DFT results

(0001)-oriented α-Al2O3 with its surface hydroxylated to 15.3 bridging OH per nm², surface O atom (bonded to Al, and to Mo of the adsorbate; 0.6 Å above the adsorbate-free surface's top heavy atom) beside the adsorbed product of the step O-H* + MoCl5 → O-MoCl4* + HCl, areal coverage of 0.73 per square nanometer / r²SCAN+rVV10 (remark: the product may have lower forms) / oxygen–aluminum bond length: 2.10 Å / length of the O-Mo bond to the adsorbed species: 1.71 Å
AlN (10-10) face with all top aluminum sites singly occupied by OH and all top nitrogen sites singly occupied by hydrogen, surface O atom (bonded to Al, and to Hf of the adsorbate; accepting an H bond from N; level with the adsorbate-free surface's top heavy atom) beside the adsorbed product of the step O-H* + Hf(NMe2)4 → O-Hf(NMe2)3* + HNMe2, areal coverage of 1.08 per square nanometer / r²SCAN+rVV10 (remark: the surface is metastable, as it has a lower form; the product may have lower forms) / oxygen–aluminum bond length: 1.71 Å / length of the O-Hf bond to the adsorbed species: 1.98 Å / H···A contact length of the accepted hydrogen bond (D = N): 2.22 Å
α-cristobalite SiO2 (101) with silanol number αOH = 4.9 nm⁻² (single silanols), O atom (in C2H8AlHfO3; bonded to Al and Hf; accepting an H bond from O) of the adsorbed product of the step Hf-O-H* + AlMe3 → Hf-O-AlMe2* + CH4 (earlier: HfCl4 binds at O-H and loses Cl as HCl, then H2O replaces the grafted group's Cl with OH, releasing HCl (three times)), areal coverage of 0.61 per square nanometer / r²SCAN+rVV10 (remark: the product may have lower forms) / oxygen–aluminum bond length: 1.80 Å / oxygen–hafnium bond length: 1.95 Å / H···A contact length of the accepted hydrogen bond (D = O): 1.68 Å / height h above the top non-H atom of the adsorbate-free slab: 1.3 Å